La3YO6 in P-6m2, neutral O vacancy, 30-atom cell by r²SCAN => mean outward shift of the defect site's first shell of neighbours 0.095 Å, largest shift of a host atom 0.175 Å
Mg4Ta3MnN8 in R-3m, No. 166, neutral Mg vacancy (site 2 of 2), periodic cell with 32 atoms by r²SCAN => mean outward shift of the defect site's first shell of neighbours 0.085 Å, largest shift of a host atom 0.178 Å
CaLaBi6 in P4/mmm, No. 123, neutral Bi vacancy (next to 8 Bi, 2 Ca and 2 La), periodic cell with 32 atoms by r²SCAN => mean outward shift of the defect site's first shell of neighbours -0.082 Å, largest shift of a host atom 0.178 Å
ZrCuSn in P31m, No. 157, neutral antisite Sn on the Zr sublattice, periodic cell with 27 atoms by r²SCAN => mean outward shift of the defect site's first shell of neighbours 0.017 Å, largest shift of a host atom 0.413 Å
AuInSn in F-43m, No. 216, neutral antisite In on the Au sublattice, periodic cell with 24 atoms by r²SCAN => mean outward shift of the defect site's first shell of neighbours 0.099 Å, largest shift of a host atom 0.109 Å
ScRhCu4 in F-43m, No. 216, neutral antisite Sc on the Rh sublattice, periodic cell with 24 atoms by r²SCAN => mean outward shift of the defect site's first shell of neighbours 0.031 Å, largest shift of a host atom 0.148 Å
Sn2SiGe3 in I-4m2, neutral Ge-on-Sn antisite, 30-atom cell by r²SCAN => mean outward shift of the defect site's first shell of neighbours -0.135 Å, largest shift of a host atom 0.149 Å
YAg5Al7 in C2, No. 5, neutral Al vacancy (next to 4 Ag and 6 Al), periodic cell with 26 atoms by r²SCAN => mean outward shift of the defect site's first shell of neighbours -0.059 Å, largest shift of a host atom 0.105 Å
Nb3Mo in Fm-3m, No. 225, neutral Mo vacancy, periodic cell with 32 atoms by r²SCAN => mean outward shift of the defect site's first shell of neighbours -0.051 Å, largest shift of a host atom 0.051 Å
YAgZrS4 in Imma, neutral S vacancy (next to 1 Ag, 1 Y and 2 Zr), 28-atom cell by r²SCAN => mean outward shift of the defect site's first shell of neighbours -0.466 Å, largest shift of a host atom 1.950 Å
Zr6FeAl2 in P-62m, No. 189, neutral antisite Fe on the Al sublattice, periodic cell with 27 atoms by r²SCAN => mean outward shift of the defect site's first shell of neighbours -0.080 Å, largest shift of a host atom 0.297 Å
Ta3Si5C8 in Pm, No. 6, neutral C vacancy (site 8 of 8), periodic cell with 32 atoms by r²SCAN => mean outward shift of the defect site's first shell of neighbours -0.139 Å, largest shift of a host atom 0.272 Å
In6P5As in Pm, No. 6, neutral P vacancy (site 5 of 5), periodic cell with 24 atoms by r²SCAN => mean outward shift of the defect site's first shell of neighbours -0.146 Å, largest shift of a host atom 0.447 Å
Pt5CdP in P4/mmm, neutral Cd-on-P antisite, 28-atom cell by r²SCAN => mean outward shift of the defect site's first shell of neighbours 0.154 Å, largest shift of a host atom 0.156 Å
Mg5Sc3 in Cmmm, No. 65, neutral Sc vacancy (8-fold site), periodic cell with 32 atoms by r²SCAN => mean outward shift of the defect site's first shell of neighbours -0.215 Å, largest shift of a host atom 0.279 Å
Mg2Cd2HgTe5 in C2, No. 5, neutral Te vacancy (next to 2 Cd and 2 Mg), periodic cell with 30 atoms by r²SCAN => mean outward shift of the defect site's first shell of neighbours -0.162 Å, largest shift of a host atom 0.904 Å
Sn3Ge4C in P3m1, No. 156, neutral Ge vacancy (site 3 of 4), periodic cell with 32 atoms by r²SCAN (remark: doubtful: a label or description may not fit the structure that was computed) => mean outward shift of the defect site's first shell of neighbours 0.250 Å
HfGe2SiO8 in C2/m, No. 12, neutral antisite Hf on the Ge sublattice, periodic cell with 24 atoms by HSE => mean outward shift of the defect site's first shell of neighbours 0.114 Å, largest shift of a host atom 0.440 Å
CrB-type HfPt, neutral Pt vacancy, periodic cell with 24 atoms by r²SCAN => mean outward shift of the defect site's first shell of neighbours -0.036 Å, largest shift of a host atom 0.133 Å
Al8PAs5Sb2 in Pm, No. 6, neutral antisite P on the Sb sublattice (site 1 of 2), periodic cell with 48 atoms by r²SCAN => mean outward shift of the defect site's first shell of neighbours -0.208 Å, largest shift of a host atom 0.225 Å
KIn5S8 in C2/m, No. 12, neutral In vacancy (site 3 of 3), periodic cell with 28 atoms by GGA-PBEsol (remark: doubtful: the cell, or its vacuum, may be too small for this result) => mean outward shift of the defect site's first shell of neighbours 0.270 Å, largest shift of a host atom 1.119 Å
Na2NiO2 in Cmc21, No. 36, neutral Ni vacancy, periodic cell with 30 atoms by r²SCAN => mean outward shift of the defect site's first shell of neighbours 0.227 Å, largest shift of a host atom 0.433 Å
Rb2OsO2F4 in C2/m, No. 12, neutral F vacancy, periodic cell with 36 atoms by r²SCAN => mean outward shift of the defect site's first shell of neighbours 0.179 Å, largest shift of a host atom 1.191 Å
Ca2Cu2PAs in P-6m2, No. 187, neutral P vacancy, periodic cell with 24 atoms by r²SCAN => mean outward shift of the defect site's first shell of neighbours 0.154 Å, largest shift of a host atom 0.154 Å